{"formula": "zinc-blende titanium(IV) carbide(110) surface", "case": "8.3 Å film", "xc": "HSE06", "remark": "doubtful: the step to a band edge, which was taken from another method's bands, may not hold here", "calculated band gap [eV]": 0.7}
{"formula": "Cs2O (dicesium oxide)", "sg": "No. 166", "xc": "HSE06@PBE", "calculated band gap [eV]": 1.8, "lab value": "band gap = 2.0 eV"}
{"formula": "PdTa2N3Br3", "sg": "No. 8", "case": "isolated sheet, 1 layer", "xc": "PBE0@PBE", "calculated band gap [eV]": 2.5}
{"formula": "hexagonal germanium(IV) oxide(0001) surface", "case": "5.8 Å film", "xc": "HSE06@PBE", "calculated band gap [eV]": 3.8, "lab value": "bulk GeO2 (hexagonal, quartz type, P3121): band gap = 6.6 eV"}
{"formula": "Mg4SnSiO8", "sg": "F-43m", "xc": "HSE06", "calculated band gap [eV]": 5.0}
{"formula": "Zr2CN", "sg": "No. 123", "xc": "RPBE", "calculated band gap [eV]": 0.0}
{"formula": "Sr2SbVO6", "sg": "No. 38", "xc": "LDA+U", "calculated band gap [eV]": 0.0}
{"formula": "omega-titanium(0001) surface", "case": "14.9 Å film", "xc": "PBEsol", "calculated band gap [eV]": 0.0, "lab value": "bulk Ti (P63/mmc): band gap = 0 eV (a metal, no gap)"}